orthorhombic Ca2AuAl (space group #38) by r2SCAN → mean Bader charge (Ca) 1.35 e, mean Bader charge (Au) -2.43 e, mean Bader charge (Al) -0.27 e